Task: estimate the r²SCAN+rVV10 result for the reaction ZrH* + F* + H2(g) → ZrH2* + HF(g) at a top Zr atom (originally bonded to 6 F; already out on the surface, 6.4 Å from its lattice site) on fluorinated monoclinic ZrO2(-111), with 18.0 F per nm² (in a rebuilt form of the surface, 1.33 nm² cell) (remark: not checked against measurements; includes a rearrangement of the surface; the surface has many rebuilt forms, and lower ones may exist; the surface is metastable, as it has a lower form).
Answer: reaction energy of ligand uptake 1.93 eV

Task: estimate the r²SCAN+rVV10 result for monolayer puckered GeSe (free-standing) containing Si_Ge (remark: one charge is never the lowest in HSE06 (negative U); such values missed their lab check).
Answer: transition level ε(0/-1) measured from the VBM 1.89 eV, transition level ε(0/-1) measured down from the CBM -0.28 eV and ε(0/-1) − E_vac -3.10 eV

Q: What does PBEsol give for the band of the Ga-N stretch of NH2 bonded to Ga (mixed with the torsion of NH2 bonded to Ga; 11 modes per cell) on (0001) surface of GaN with three quarters of the outermost gallium atoms bonded to NH2 and the remainder to NH3 (supercell cross-section 1.0 nm²) (remark: the slab has an unscreened polarization field)?
A: The intensity-weighted band center in the harmonic approximation is 532 cm-1.

Task: estimate the PBEsol on HSE06 geometries result for the complex formed by a C atom occupying an Al lattice site and a Si atom occupying an Al lattice site in corundum (Al2O3) (charge +1, spin 1/2, about C3 symmetry, nucleus: Si with 6 O at 1.77 to 1.87 Å, part of the defect, 3.58 Å from the atom with the most spin) (remark: the isotropic part lacks core polarization).
Answer: isotropic part of the ²⁹Si hyperfine tensor -1.27 MHz and anisotropic ²⁹Si hyperfine constant b (A∥ = a + 2b) -0.25 MHz

Q: What does r²SCAN+rVV10 give for the reaction Ge-S + HBr → Ge-Br + H-S of one molecule with one Ge-S bond in vitreous GeS2 (local geometry of one site selected for a low transition state: Ge–S 2.21 Å, Ge–S–Ge 99°, 4 S nearest neighbours at the attacked Ge, 2 Ge at the leaving S) (remark: a learned potential made the glass; the attacked bond doesn't fully break)?
A: The ZPE correction to the TS energy (relative to the gas-phase molecule and the empty glass) is 0.02 eV and the ZPE correction to ΔE_rxn (relative to the separated gas molecule and glass) is 0.07 eV.

Task: estimate the G0W0@ωB97X-D3(BJ)//ωB97X-D3(BJ) result for gaseous GaH2Me (name: dihydrido(methyl)gallium) (remark: not checked against measurements).
Answer: negative of the energy of occupied level 2 relative to vacuum, counted from the highest, degenerate levels grouped 11.0 eV, negative of the energy of occupied level 3 relative to vacuum, counted from the highest, degenerate levels grouped 14.2 eV, negative of the energy of occupied level 4 relative to vacuum, counted from the highest, degenerate levels grouped 15.1 eV, negative of the energy of occupied level 5 relative to vacuum, counted from the highest, degenerate levels grouped 22.2 eV and negative of the energy of occupied level 6 relative to vacuum, counted from the highest, degenerate levels grouped 26.2 eV

Task: estimate the optB88-vdW//rev-vdW-DF2 result for the reaction 6 W(s) + (CH3)2NNH2(g) → 2 W2N(s) + 2 WC(s) + 4 H2(g) (remark: not checked against measurements).
Answer: electronic reaction energy ΔEr -2.28 eV, free energy change of the reaction at 200 °C, 1 bar of each gas -4.64 eV, free energy change of the reaction at 300 °C, 1 bar of each gas -4.94 eV and free energy change of the reaction at 400 °C, 1 bar of each gas -5.25 eV

Q: What does r²SCAN+rVV10 give for a single Ge adatom on bare CoSi2(111), ending in a Si-Co-Si trilayer?
A: The dTS(ad–Co), shortest, lowest-barrier hop is 2.36 Å, the transition-state height above the clean surface's topmost atom, for the lowest-barrier hop is 1.64 Å, the Bader charge at the transition state for the most favourable hop is 0.26 e and the magnitude of the adatom's Hirshfeld spin moment at the transition state of the lowest-barrier hop is 0.00 μB.

Task: estimate the r²SCAN+rVV10 result for the etch step *Ta + *OH + HCl(g) → *Ta-Cl + H2O(g) (HCl turning OH into H2O) on amorphous Ta2O5 with 4.7 OH per nm² (1.27 nm² cell) (remark: not checked against measurements; a barrierless path may exist; a higher saddle may lie on the way; one patch of a glass that a learned potential made; the saddle covers only a later part of the step; the surface is metastable, as it has a lower form).
Answer: ETS − EIS 0.34 eV and ETS − E_separated reactants -0.53 eV

Q: What does HSE06 on r²SCAN geometries give for an O atom (bonded to 3 Ga; 3.04 Å from the defect) at interstitial H (charge -1; as H on metal; nearest metals Ga at 1.6 Å, Ga at 2.6 Å, Ga at 2.7 Å, Ga at 2.8 Å and Zn at 2.9 Å) in amorphous ternary oxide containing gallium and zinc in a mole ratio of 5 to 1 (remark: such values missed their lab check; a learned potential made the glass; usually not the lowest form at this charge)?
A: The nuclear quadrupole coupling constant C_Q of ¹⁷O is 6.30 MHz.

Task: estimate the r²SCAN+rVV10 result for the etch step (*Ge)GeH(OH)2 + HF(g) → *GeH + GeHF(OH)2(g) (HF breaking the last Ge-Ge back bond) on Ge(111):H (1 H per top Ge) (supercell cross-section 1.25 nm²) (remark: its k-points omit Γ, so the gap may be too wide).
Answer: slab LUMO energy vs. vacuum after reaction, with any gas-phase product removed -3.20 eV

Task: estimate the HISS result for a •In≡As2O dangling bond with an added H, near the Al2O3/InAs(001) interface with In termination (in InAs, 0.5 Å from the lower cation-terminated InAs(001)/Al2O3 interface (no. 2)) (remark: one site in one model; a lower structure may be missing; not checked against measurements).
Answer: H binding energy at fixed charge state q = 0 (free-atom reference, positive = bound) 2.63 eV